Calculated properties

LDA run on monoclinic (P21/c) ZrO2 with Al on 12.5% of the cation sites and compensating vacancies on 3.12% of the O sites, with the dopants clustered on neighbouring sites, stress-free, Zr28Al4O62 cell finished: average clamped static dielectric constant = 18.3, ε_min^S (static, smallest principal value) = 15.9, intermediate principal value of the clamped static dielectric tensor = 18.3, highest principal component of the static clamped-strain permittivity = 20.8